First-principles data

With GW (G0W0 from r²SCAN), we obtain for ZnAl2SnN4 (Pm) a calculated band gap of 2.39 eV.
With HSE06 hybrid DFT, we obtain for PtCd3 (P4/mmm) (constrained to the PtAu3 lattice) a calculated band gap of 0.00 eV.